Computed values

- CdI2-type vanadium ditelluride, +1% uniaxial deformation along [0001]: HSEsol net magnetization 0.48 μB per atom
- tetragonal Hg₂SSe [I4₁/amd, No. 141]: revTPSS density of states N(E) averaged over approximately E_F ± 0.2 eV 0.481 states/eV per atom
- orthorhombic Cs₂PdF₃I [Amm2, No. 38]: PET-MAD-S 1.6 (machine-learned potential) G_H 11.25 GPa, Young's modulus (Voigt–Reuss–Hill average) 28.96 GPa, Poisson's ratio (Hill) 0.287, speed of sound (longitudinal, polycrystalline) 2.743 km s⁻¹, transverse wave speed c_T in a polycrystalline solid 1.500 km s⁻¹, θ_D from the mean sound velocity 167.3 K
- ScAl2GeNO [R-3m]: DFT-r2SCAN ΔE_f -1.46 eV atom⁻¹
- orthorhombic Cs₂PtBi₂ [Cmcm, No. 63]: MACE-MPA-0 (machine-learned potential) (remark: without LO-TO splitting) highest phonon wavenumber at q = 0 (without LO–TO splitting) 154 cm⁻¹
- TiPt7 [I4/mmm]: PET-OMat-S (machine-learned potential) bulk elastic modulus 233 GPa
- NaBaLaBr6 [P3], +1% biaxial strain in the (0001) plane, other dimensions held: DFT-PBEsol (remark: doubtful) harmonic average of the effective mass of holes over crystal directions 0.847 m0
- TaV2C2 [P63/mmc], on the lattice of TaTi2C2: DFT-PBEsol mean distance to the closest neighbouring atom 2.089 Å, average V-site bond length (3 nearest neighbors) 2.045 Å